Simulation summary

rev-vdW-DF2 gives O2 on Cp-precovered Ir(111) (1.9 Cp/nm²) (supercell area of 1.61 nm²) (remark: an adsorbed state may be short-lived; the layer has a lower arrangement that the search missed) a shortest O-Ir distance (adsorbate O, surface Ir) of 1.98 Å and an intramolecular O–O bond length of the adsorbed species of 1.44 Å.